According to the Bethe-Salpeter equation for an X-ray absorption spectrum (on r²SCAN's bands), tetragonal BF7S (P-4) (element: S) has a cross-section at the first peak of the S K edge by the Bethe-Salpeter equation of 1.45 Mb.